the reactant complex of the gas-phase reaction Si(CH3)3(N(CH3)2) + C6H5OH → Si(CH3)3(OC6H5) + HN(CH3)2, singlet; second reactant: a molecular model of a phenolic hydroxyl; surface modeled: an oxidised carbon mask, or a resist by r²SCAN-D4//ωB97X-D3(BJ) (remark: not checked against measurements) → ΔH(298 K) relative to separated reactants -41.7 kJ/mol
gas-phase reaction cyclo[CH(SiCl3)CHCHCHCH] → cyclo[C(SiCl3)CHCHCHCH] + H by r²SCAN-D4//PBE0-D3(BJ) (remark: not checked against measurements) → ΔH_298K of reaction 327.5 kJ/mol
Bi3Sr4 in I-43d, no. 220, r2SCAN lattice parameters and atomic positions by LAK + Boltzmann transport with a constant mean free path (remark: the same calculation in r2SCAN missed its lab check; without dispersion, so weakly bound layers or chains may lie too far apart) → apparent carrier density 1/(e·abs(⟨R_H⟩)) at 295 K 0.385 ×10²² cm⁻³, carrier Hall mobility normalised to a mean free path of 1 nm at 295 K 3.98 cm²/(V s)
non-crystalline In-Zn oxide of metal composition In:Zn = 1:2, H atom (of a hydroxyl; nearest O at 1.005 and 1.59 Å; its O has In at 2.24 Å (which has 6 O), In at 2.26 Å (6 O), In at 2.28 Å (3 O)) at interstitial H (charge -1; as a hydroxyl; nearest metals In at 2.6 Å, Zn at 2.7 Å, In at 2.8 Å, Zn at 2.8 Å and Zn at 2.9 Å) by LAK on r²SCAN geometries (remark: such values missed their lab check, which had only other elements; a learned potential made the glass; metals trap two of the electrons, and in HSE06 such forms are almost never as stable as charge +1; includes a lasting rearrangement of the glass) → ²H quadrupole coupling C_Q (eQV_zz/h) 0.183 MHz, η (EFG) 0.03
gas-phase reaction Hf(MeCp)2(CH3)2 + HOSiH2OSiH2OH → Hf(OSiH2OSiH2OH)(MeCp)(CH3)2 + MeCpH, second reactant: a molecular model of a pair of neighbouring silanols; surface modeled: silica; MeCpH: 1-methylcyclopentadiene by ωB97X-D3(BJ) (remark: another of the model's groups binds in the highest saddle, which may lie too low) → entropy of the singlet transition state relative to the separated reactants at 298 K and 1 bar -215.5 J/(mol K), ZPE correction to the singlet barrier height measured from the isolated reactants -10.2 kJ/mol
an adlayer of C2H5 on Al/Rh-terminated RhAl(110), 1.01 nm² cell by r²SCAN+rVV10//rev-vdW-DF2 (remark: not checked against measurements; a forced packing, past saturation) → mean reaction energy per adsorbate for forming the adlayer from CH4(g) and H2(g), at 9.9 nm⁻² 2.36 eV
tricarbonyl(1,3-cyclohexadiene)ruthenium adsorbed on β-Si3N4(0001) with 6.0 F and 6.0 NH per nm², undissociated, 0.67 molecules/nm² by ωB97M-V//r²SCAN+rVV10 (remark: not checked against measurements) → adsorption energy E_ads (negative = exothermic) -0.69 eV
isolated S atom on a freestanding graphene monolayer with a single C vacancy defect by HSE06-D3(BJ) on r²SCAN+rVV10 geometries (remark: r2SCAN+rVV10 missed the one such barrier measured; partly strain, at r2SCAN+rVV10's lattice constant) → energy at the translocation transition state referenced to the gas-phase atom -5.06 eV
gas-phase dissociation Si(allyl)(OMe)3 → Si(allyl)(OMe)2 + OCH3 by PBE0-D3(BJ)//ωB97X-D3(BJ) (remark: not checked against measurements) → dissociation energy at 0 K 4.70 eV
Ti-site-substituted SrTiO3 in the perovskite structure (1 Zr per 4 f.u.), coherently strained (001) film, biaxial ε_∥ = 0%, P1 symmetry by r²SCAN+rVV10 (remark: not checked against measurements; for one orientation of the dopants) → maximum atomic displacement of O relative to its ideal position 0.37 Å
fluorine substituting for oxygen in amorphous InGaZnO4 with a low density of 5.24 g/cm³, O site originally coordinated by two Ga (1.82, 1.89 Å) and one Zn (2.03 Å), Fermi level at the CBM, referenced to ½F2 and ½O2 by r2SCAN (remark: a learned potential made the glass; not checked against measurements; one site in one model) → formation energy in charge state +1 -0.86 eV
O vacancy occupied by two H in amorphous In-Ga-Zn oxide with In:Ga:Zn = 3:1:1, avg. over sites by HSE06 (relaxed in HSE06) (remark: a learned potential made the glass; not checked against measurements) → ΔE‡ of the lowest-barrier H hop among metals, defect charge 0 0.62 eV, minimum single-hop activation energy for 2 M–H → M–H + OH (q = 0) 1.33 eV
2×1-reconstructed Si(100) with each dimer atom terminated by one H, reaction Si-H* + AlMe2(OiPr) → Si-AlMe(OiPr)* + CH4 (ligand exchange on a hydrogen-ended surface), lateral cell area of 1.18 nm² by transition-state theory on r²SCAN+rVV10 (remark: not checked against measurements) → log10(k/s⁻¹) from the adsorbed state at 100 °C -1.7, log10(k/s⁻¹) from the adsorbed state at 200 °C 1.4, log10(k/s⁻¹) from the adsorbed state at 300 °C 3.4, log10(k/s⁻¹) from the adsorbed state at 400 °C 4.8
gas-phase dissociative ionization e⁻ + ZnEt2(NCMe) → ZnEt(NCMe) + C2H5⁺ + 2 e⁻, NCMe: acetonitrile by PBE0-D3(BJ)//ωB97X-D3(BJ) (remark: not checked against measurements) → 0 K thermochemical threshold energy 10.81 eV
Ga0.75Sc0.25N with 33.3% cation-site Al doping in the layered-hexagonal (h-BN-type) phase, layers held planar, fully relaxed, single Ga20Al16Sc12N48 SQS by HSE06 on r²SCAN+rVV10 geometries (remark: this method missed its lab check) → calculated E_g (counting any defect levels) 3.27 eV
gas-phase reaction BiH2Et → BiH2 + Et by ωB97M(2)//PBE0-D3(BJ) (remark: not checked against measurements) → enthalpy of bond dissociation at 298 K 196.8 kJ/mol